{"formula": "fifth intermediate in the aqueous cleavage of the Si-N bond of Si(SiH3)2(NH2)-NHSiH3 (a cluster model of silicon-rich nitride) by water (helped by H3PO4)", "case": "3 further explicit waters, etchant at 1 mol/L, associative path; at this point: adduct", "xc": "B3LYP-D4/C-PCM", "Si-N distance (bond to the leaving group) [Å]": 2.204, "Si-O distance (new bond) [Å]": 1.657, "angle between the new bond and the bond to the leaving group [degrees]": 86}
{"formula": "the second transition state in the aqueous cleavage of the Si-N bond of SiF3-N(SiH3)2 (a cluster model of silicon nitride) by F⁻", "case": "2 further explicit waters, etchant at 1 mol/L, associative path; at this point: Si-O forms", "xc": "B3LYP-D4/C-PCM", "Si-N distance (bond to the leaving group) [Å]": 1.755, "magnitude of the imaginary frequency [cm-1]": 88, "Si-O distance (forming bond) [Å]": 2.628, "angle between the forming bond and the bond to the leaving group [degrees]": 180}
{"formula": "first intermediate of Si-N bond cleavage by H2F3⁻ in the silicon nitride cluster model Si(NH2)(OH)2-NH2 in aqueous solution", "case": "3 further explicit waters, etchant at 1 mol/L, associative path; at this point: adduct", "xc": "B3LYP-D4/C-PCM", "Si-N distance (bond to the leaving group) [Å]": 1.712, "Si-F distance (new bond) [Å]": 1.742, "angle between the new bond and the bond to the leaving group [degrees]": 91}
{"formula": "reactant complex of the gas-phase addition WOF4 + SiH3N(CH3)2 → W(N(CH3)2)(SiH3O)F4", "case": "multiplicity = 1", "xc": "ωB97X-D3(BJ)", "Si-N distance (bond that the reaction breaks) [Å]": 1.81, "Si-N Mayer bond order (bond that the reaction breaks)": 0.86, "W-N distance (bond that the reaction forms) [Å]": 2.27, "W-N Mayer bond order (bond that the reaction forms)": 0.48, "Si-O distance (bond that the reaction forms) [Å]": 2.72, "Si-O Mayer bond order (bond that the reaction forms)": 0.07}